* Bi₃SbS₈ in Cm: DFT (LDA) (remark: doubtful: it includes the strain energy of another functional's geometry) mixing enthalpy with respect to C2/m BiS₂ and C2/m SbS₂ 2.065 meV/atom